Calculated properties

[HISS] near-interface Si dangling bond backed by three O, SiO₂ on Si(110), 4.3 Å into the amorphous SiO2 from interface 2, total charge 0, reaction: Si• + HCl → Si-Cl + H (remark: one path at one site in one model; not checked against measurements): reaction energy referenced to isolated reactants, with the products fully separated = -0.27 eV
[r2SCAN meta-GGA] Si dangling orbital (•Si≡Ge2O) in the near-interface region of HfO₂/SiO₂ on (001)-oriented Si₀.₇₅Ge₀.₂₅ strained to the Si lattice, 0.4 Å into the Si0.75Ge0.25 from interface 4, the lower (001) face of Si0.75Ge0.25 against SiO2, total charge 0, reaction: Si• + HF → Si-F + H (remark: one path at one site in one model; an end point may not be fully relaxed; not checked against measurements): reaction energy referenced to isolated reactants, with the products fully separated = -0.36 eV